Simulation summary

At the GGA-PBE level, the (100) face of ordered Ge0.25Si0.75 in C2/m, monoclinic (12.7 Å slab, dangling bonds saturated with H) (remark: doubtful: it includes the strain energy of another functional's geometry) shows a surface energy referenced to the bulk and molecular H2 of 0.211 J/m2. According to GGA-PBEsol, the (100) surface of Si5C in I-4m2 (3.6 Å film, hydrogen-capped) has a surface energy referenced to the bulk and molecular H2 of -0.136 J/m2.